1. amorphous phase of WO₃, reaction W-O + H2O → W-OH + H-O of one molecule with one W-O bond, W–O bond length 1.69 Å (typical site), attacked W coordination 5 O, leaving O coordination 1 W: r2SCAN+rVV10 (remark: barely checked against measurements; a learned potential made the glass; its cells are open ones, with large voids; probably about 0.2 eV too low, to judge by coupled cluster on molecules; the search is unsure in glasses with a metal; the attacked bond doesn't fully break) ETS (vs. free gas + empty glass) 0.28 eV, barrier height from the molecule's lowest-energy configuration adjacent to the bond 1.01 eV
2. amorphous phase of As₂Se₃, reaction As-As + HCl → As-Cl + H-As of one molecule with one As-As bond, at one 2.53 Å bond picked for a low product, with the attacked As bonded to 2 Se and 1 As, and the leaving As to 1 Se and 2 As at angles of 85° and 95° to the bond: rev-vdW-DF2 on r2SCAN+rVV10 geometries (remark: barely checked against measurements; a learned potential made the glass; probably about 0.2 eV too low, to judge by coupled cluster on molecules) ETS (vs. free gas + empty glass) 1.12 eV, barrier height from the molecule's lowest-energy configuration adjacent to the bond 1.10 eV
3. amorphous phase of Zn₂SiO₄, reaction Si-O + NH3 → Si-NH2 + H-O of one molecule with one Si-O bond, lowest value found among bonds of this type: r2SCAN on r2SCAN+rVV10 geometries (remark: barely checked against measurements; a learned potential made the glass; probably about 0.2 eV too low, to judge by coupled cluster on molecules; the search is unsure in glasses with a metal; includes a lasting rearrangement of the glass) ETS (vs. free gas + empty glass) 0.57 eV
4. amorphous Ta2O5, reaction Ta-O + HCl → Ta-Cl + H-O of one molecule with one Ta-O bond, at one 2.01 Å bond picked for a low transition state, with the attacked Ta bonded to 5 O, and the leaving O to 3 Ta at angles of 100° and 141° to the bond: PBE0-D3(BJ) on r2SCAN+rVV10 geometries (remark: barely checked against measurements; a learned potential made the glass; probably about 0.2 eV too low, to judge by coupled cluster on molecules; the search is unsure in glasses with a metal; the attacked bond doesn't fully break) ETS (vs. free gas + empty glass) 0.40 eV, barrier height from the molecule's lowest-energy configuration adjacent to the bond 0.31 eV
5. amorphous silicon nitride with excess silicon and 13 at.% incorporated H (SiN:H, simulated as Si₅₂N₅₆H₁₆), reaction Si-H + HCl → Si-Cl + H2 of one molecule with one Si-H bond, scissile bond 1.48 Å, one site picked for a low-lying TS, Si reaction center bound to 1 H and 3 N, departing H bound to 1 Si: r2SCAN+rVV10 (remark: barely checked against measurements; the glass is a bond-switching model; probably about 0.2 eV too low, to judge by coupled cluster on molecules) ETS (vs. free gas + empty glass) 0.75 eV, barrier height from the molecule's lowest-energy configuration adjacent to the bond 1.13 eV
6. β-Si₃N₄(0001) with a mixed termination of 6.0 NH₂ nm⁻² and 6.0 NH nm⁻², etch step (*N)2(*NH)Si(OH) + HCl(g) → (*N)2(*NH)SiCl + H2O(g) (HCl replacing OH), computational cell spanning 1.50 nm² in the surface plane: r2SCAN+rVV10 (remark: this method missed its lab check on barriers; a higher saddle may lie on the way) relative TS energy (separated reactants = 0) 1.41 eV, reverse barrier height measured from the adsorbed product state 1.60 eV
7. methyl-terminated OSG (SiCOH) with Me/Si = 1.0 (Si₂₂C₂₂O₃₃H₆₆ cell), reaction Si-O + CH3OH → Si-OCH3 + H-O of one molecule with one Si-O bond, at a typical Si–O–Si linkage of 148°, breaking bond 1.63 Å, target Si bonded to 3 O and 1 C, leaving O to 2 Si: PBE0-D3(BJ) on r2SCAN+rVV10 geometries (remark: barely checked against measurements; the glass is a bond-switching model; probably about 0.2 eV too low, to judge by coupled cluster on molecules) ETS (vs. free gas + empty glass) 1.56 eV, barrier height from the molecule's lowest-energy configuration adjacent to the bond 1.84 eV
8. otherwise H-covered 3C-SiC(001)-2×1, reaction H(g) + CH3* → CH4(g) (abstraction by a radical) at a surface Si atom, a neighbouring Si bears H, 1.52 nm² cell: r2SCAN+rVV10 (remark: this method missed its lab check on barriers; a higher saddle may lie on the way) saddle-point energy relative to the separated reactants 0.66 eV, activation energy of the reverse reaction starting from the adsorbed products 2.03 eV
9. Ge(111), with one H on each top Ge atom, etch step (*Ge)SiBr3 + Br(g) → *Ge• + SiBr4(g) (Br• breaking the last Si-Ge back bond, from the Si side), 1.25 nm² cell: RPBE//r2SCAN+rVV10 (remark: r2SCAN+rVV10 missed its lab check on barriers; a barrierless path may exist; its electronic state is in doubt; semilocal DFT tends to lower or remove radicals' barriers; without the halogen atom's spin-orbit coupling) transition-state energy vs. reactants at infinite separation -0.01 eV
10. amorphous phase of LaAlO₃, reaction Al-O + H2O → Al-OH + H-O of one molecule with one Al-O bond, local environment of one typical 1.78 Å bond: 4 O around the attacked Al, 2 Al and 1 La around the leaving O, whose remaining bonds make 114° and 122° with that bond: r2SCAN on r2SCAN+rVV10 geometries (remark: barely checked against measurements; a learned potential made the glass; probably about 0.2 eV too low, to judge by coupled cluster on molecules; the search is unsure in glasses with a metal) ETS (vs. free gas + empty glass) 1.35 eV
11. amorphous phase of Si₄O₅N₂, reaction Si-N + HCl → Si-Cl + H-N of one molecule with one Si-N bond, one representative 1.71 Å bond, attacked Si coordinated by 1 O and 3 N, leaving N by 3 Si at 113° and 119° to that bond: PBE0-D3(BJ) on r2SCAN+rVV10 geometries (remark: barely checked against measurements; a learned potential made the glass; probably about 0.2 eV too low, to judge by coupled cluster on molecules; the highest of 2 saddles; the attacked bond doesn't fully break) ETS (vs. free gas + empty glass) 1.37 eV, barrier height from the molecule's lowest-energy configuration adjacent to the bond 1.32 eV
12. amorphous phase of TiSi₂O₆, reaction Si-O + H2O → Si-OH + H-O of one molecule with one Si-O bond, one site chosen for a low-lying TS, bond length 1.61 Å, attacked Si neighbors: 4 O, leaving O neighbors: 1 Si + 2 Ti, angles to the bond: 111°, 138°: r2SCAN on r2SCAN+rVV10 geometries (remark: barely checked against measurements; a learned potential made the glass; other bonds change too; probably about 0.2 eV too low, to judge by coupled cluster on molecules; the search is unsure in glasses with a metal; the attacked bond doesn't fully break; counted from a lower form of the glass) ETS (vs. free gas + empty glass) 0.04 eV
13. B-doped silica glass with B/Si = 4/15 (simulated as Si₃₀B₈O₇₂), reaction Si-O + HCl → Si-Cl + H-O of one molecule with one Si-O bond, attack at the Si of one SiO4 unit, 1.62 Å bond taken as typical, leaving O shared by 2 Si with a bridging angle of 151°: rev-vdW-DF2 on r2SCAN+rVV10 geometries (remark: barely checked against measurements; the glass is a bond-switching model; probably about 0.2 eV too low, to judge by coupled cluster on molecules) ETS (vs. free gas + empty glass) 1.57 eV, barrier height from the molecule's lowest-energy configuration adjacent to the bond 2.01 eV
14. amorphous phase of ZrSiO₄, reaction Si-O + H2 → Si-H + H-O of one molecule with one Si-O bond, lowest value found among bonds of this type: PBE0-D3(BJ) on r2SCAN+rVV10 geometries (remark: barely checked against measurements; a learned potential made the glass; probably about 0.2 eV too low, to judge by coupled cluster on molecules; the search is unsure in glasses with a metal; the attacked bond doesn't fully break) ETS (vs. free gas + empty glass) 1.28 eV
15. BPSG (Si₂₈B₆P₄O₇₅ model, Si:B:P = 14:3:2), reaction Si-O + CH3OH → Si-OCH3 + H-O of one molecule with one Si-O bond, lowest value found among bonds of this type: PBE0-D3(BJ) on r2SCAN+rVV10 geometries (remark: barely checked against measurements; the glass is a bond-switching model; probably about 0.2 eV too low, to judge by coupled cluster on molecules; includes a lasting rearrangement of the glass; a higher saddle may lie on the way) ETS (vs. free gas + empty glass) 0.11 eV
16. amorphous Si₄₂C₁₀O₆₄ cell representing H-free SiOC with 9 at.% C, reaction Si-C + HBr → Si-Br + H-C of one molecule with one Si-C bond, at a 1.89 Å scissile bond chosen as representative, where the attacked silicon has 2 O and 2 C ligands and the leaving carbon binds 4 Si, its other bonds at 82°, 112° and 120° to this one: r2SCAN+rVV10 (remark: barely checked against measurements; the glass is a bond-switching model; probably about 0.2 eV too low, to judge by coupled cluster on molecules) ETS (vs. free gas + empty glass) 2.94 eV, barrier height from the molecule's lowest-energy configuration adjacent to the bond 3.37 eV